First-principles data

## Au3In4Sn2 (I-4m2), neutral Au vacancy (next to 4 In and 4 Sn), 45-atom cell, from the pure elements
rev-vdW-DF2 results
remark: doubtful: it includes the strain energy of another functional's geometry
formation enthalpy: 0.5 eV

## TiNiSi4 (C2/m), neutral Si-on-Ni antisite, 36-atom cell, from the pure elements
r2SCAN results
formation enthalpy: 3.6 eV

## trigonal Ti2CuAl3 (P3m1), neutral Al-site vacancy (V_Al) (site 2 of 3), pure-element reservoirs, 24-atom supercell
r2SCAN results
formation enthalpy: 1.3 eV

## tetragonal Sr2Ir4InSb3 (P-4m2), neutral Ir-site vacancy (V_Ir) (site 3 of 3), pure-element reservoirs, 40-atom supercell
r2SCAN-L results
remark: doubtful: it includes the strain energy of another functional's geometry
formation enthalpy: 0.4 eV

## Ca4MgAg (P4/mmm), neutral Mg-on-Ca antisite (4-fold site), 24-atom cell, from the pure elements
LDA results
remark: doubtful: it includes the strain energy of another functional's geometry
formation enthalpy: 0.3 eV

## monoclinic MgZr3Pt2PdAl2 (Cm), neutral Al-site vacancy (V_Al), pure-element reservoirs, 27-atom supercell
r2SCAN+SOC results
remark: doubtful: it includes the strain energy of another functional's geometry
formation enthalpy: 2.5 eV

## rhombohedral Mo2S3Se (R3m), neutral Mo-site vacancy (V_Mo) (site 1 of 4), pure-element reservoirs, 36-atom supercell
SevenNet-l3i5+D3(BJ) (machine-learned potential) results
remark: doubtful
formation enthalpy: 5.0 eV

## orthorhombic CoNiGe (Pmc2_1), neutral Ni-site vacancy (V_Ni) (next to 4 Co, 5 Ge and 4 Ni), pure-element reservoirs, 24-atom supercell
HSE06 results
remark: doubtful: it includes the strain energy of another functional's geometry
formation enthalpy: 0.5 eV